Crystal & Symmetry & System & Theory & Orientationally averaged effective hole mass (harmonic average) [mₑ] & E(ε) − E(0) [meV/atom] & Uniaxial normal stress (compression negative) [GPa] \\
\hline
orthorhombic gallium phosphate & C222$_{1}$ & -0.8% uniaxial strain parallel to [010] & DFT-PBEsol & 3.633 & 0.117 & -0.249 \\